Simulation summary

Calculations on 211 MAX phase Nb2AlC with revPBE+D3 (remark: the same as without the splitting, since it is a metal in revPBE+D3) yield a highest Γ phonon frequency (with NAC) of 662 cm^-1.
Calculations on ZrS3 (space group P21/m) with revPBE+D3 yield a highest Γ phonon frequency (with NAC) of 512 cm^-1.
With PBEsol, we obtain for B1 chromium nitride (remark: the same as without the splitting, since it is a metal in PBEsol) a highest Γ phonon frequency (with NAC) of 551 cm^-1.
With RPBE, we obtain for ordered chalcopyrite zinc tin phosphide a highest Γ phonon frequency (with NAC) of 333 cm^-1.
Calculations on spinel zinc gallate (space group Fd-3m) with PBEsol, harmonic, on the crystal relaxed again in that yield a highest Γ phonon frequency (with NAC) of 683 cm^-1.
Calculations on TbMnO3 (space group Pnma) with HSEsol yield a highest Γ phonon frequency (with NAC) of 755 cm^-1.
Measurements on NiO (Fm-3m) find a zone-centre LO phonon of 560 cm⁻¹ (NaCl-type, 298 K, black NiO, cation deficient, infrared). With PBE+U, we obtain for NiO (nickel oxide) (space group Fm-3m) a highest Γ phonon frequency (with NAC) of 550 cm^-1 and a LO phonon frequency at Γ of 550 cm^-1.
Calculations on pyrochlore lanthanum hafnate (space group Fd-3m) with B3LYP yield a highest Γ phonon frequency (with NAC) of 746 cm^-1.
Calculations on orthorhombic yttrium barium copper oxide with revTPSS (remark: the same as without the splitting, since it is a metal in revTPSS) yield a highest Γ phonon frequency (with NAC) of 580 cm^-1.
Measurements on BaSe (Fm-3m) find a zone-centre LO phonon of 156 cm⁻¹. With B3LYP, we obtain for rock-salt barium selenide a highest Γ phonon frequency (with NAC) of 167 cm^-1 and a LO phonon frequency at Γ of 167 cm^-1.
Calculations on scheelite SrWO4 (space group I41/a) with r2SCAN yield a highest Γ phonon frequency (with NAC) of 933 cm^-1.
Calculations on alpha-gallium telluride with r2SCAN+D4 yield a highest Γ phonon frequency (with NAC) of 285 cm^-1.
Calculations on delafossite cuprous chromite with PBEsol+U, on the crystal relaxed again in that yield a highest Γ phonon frequency (with NAC) of 755 cm^-1.
Measurements on Ge (Fd-3m) find a zone-centre LO phonon of 301 cm⁻¹ (diamond, 298 K). With PBE0, we obtain for germanium-I (remark: the same as without the splitting, since it has no polar mode) a highest Γ phonon frequency (with NAC) of 305 cm^-1.
When AlP (F-43m) is measured, the zone-centre LO phonon is 15.03 THz. With r2SCAN+D4, we obtain for zinc-blende aluminum phosphide a highest Γ phonon frequency (with NAC) of 505 cm^-1 and a LO phonon frequency at Γ of 505 cm^-1.
With BLYP, we obtain for chalcostibite CuSbS2 (space group Pnma) a highest Γ phonon frequency (with NAC) of 317 cm^-1.
With PBE+U, we obtain for scheelite-type barium molybdate a highest Γ phonon frequency (with NAC) of 881 cm^-1.
Calculations on vanadium aluminum carbide MAX phase (space group P6_3/mmc) with vdW-DF-cx (remark: the same as without the splitting, since it is a metal in vdW-DF-cx) yield a highest Γ phonon frequency (with NAC) of 715 cm^-1.
With RPBE, we obtain for cubic perovskite strontium titanate a highest Γ phonon frequency (with NAC) of 703 cm^-1.
With PBEsol, harmonic, on the crystal relaxed again in that, we obtain for layered lithium cobalt oxide a highest Γ phonon frequency (with NAC) of 624 cm^-1.
With HSE06+D3, we obtain for GdFeO3 (gadolinium orthoferrite) (space group Pnma) a highest Γ phonon frequency (with NAC) of 688 cm^-1.
As measured, KCl (Fm-3m) has a zone-centre LO phonon of 205 cm⁻¹. With r2SCAN+D4, we obtain for rock-salt KCl (space group Fm-3m) a highest Γ phonon frequency (with NAC) of 213 cm^-1 and a LO phonon frequency at Γ of 213 cm^-1.
With HSE06, we obtain for wolframite-type manganese tungstate a highest Γ phonon frequency (with NAC) of 912 cm^-1.
In experiments on CaSe (Fm-3m), the zone-centre LO phonon is 220 cm⁻¹. With r2SCAN, we obtain for rock-salt CaSe (space group Fm-3m) a highest Γ phonon frequency (with NAC) of 265 cm^-1 and a LO phonon frequency at Γ of 265 cm^-1.
With r2SCANh, we obtain for tarapacaite (potassium chromate) a highest Γ phonon frequency (with NAC) of 1012 cm^-1.
In the lab, EuF2 (Fm-3m) shows a zone-centre LO phonon of 347 cm⁻¹ (fluorite, 298 K). With B3LYP, we obtain for fluorite europium(II) fluoride a highest Γ phonon frequency (with NAC) of 337 cm^-1 and a LO phonon frequency at Γ of 337 cm^-1.
In experiments on BN (F-43m), the zone-centre LO phonon is 1305 cm⁻¹ (cubic, polycrystal, Raman scattering). Calculations on c-boron nitride with HSE06 yield a highest Γ phonon frequency (with NAC) of 1332 cm^-1 and a LO phonon frequency at Γ of 1332 cm^-1.
Measurements on KBr (Fm-3m) find a zone-centre LO phonon of 165 cm⁻¹ (infrared reflectivity oscillator fit). With B3LYP, we obtain for rock-salt potassium bromide (space group Fm-3m) a highest Γ phonon frequency (with NAC) of 152 cm^-1 and a LO phonon frequency at Γ of 152 cm^-1.
Calculations on hcp zinc with OFR2 (remark: the same as without the splitting, since it has no polar mode) yield a highest Γ phonon frequency (with NAC) of 130 cm^-1.
With PBE+U, we obtain for Ag2WO4 (silver tungstate) (space group Pnn2) a highest Γ phonon frequency (with NAC) of 861 cm^-1.
With r2SCAN, harmonic, we obtain for BiCu3S3 (space group P2_12_12_1) a highest Γ phonon frequency (with NAC) of 346 cm^-1.
Measurements on CdS (P63mc) find a zone-centre LO phonon of 300 cm⁻¹ (wurtzite, E1). Calculations on wurtzite cadmium sulfide (space group P6_3mc) with r2SCAN+D4 yield a highest Γ phonon frequency (with NAC) of 300 cm^-1.